- Ir_i in amorphous Hf2Si2O5N2, charge +2, Fermi level at mid-gap, mean over cells' lowest sites: HSE06 on r²SCAN geometries (remark: not checked against measurements; a learned potential made the glass) E_sol (ref. free Ir atom) -2.91 eV